Calculated properties

## triclinic Cd2P2O7 (cadmium diphosphate) in P-1, #2, neutral P vacancy (site 1 of 2), 44-atom cell, chemical potentials of the pure elements
DFT (PBEsol) results
defect formation energy: 10.5 eV

## trigonal Al2 Ga1 P3 in P3m1, #156, neutral P vacancy (next to 1 Al and 3 Ga), 24-atom cell, chemical potentials of the pure elements
SevenNet-0+D3(BJ) (machine-learned potential) results
defect formation energy: 3.0 eV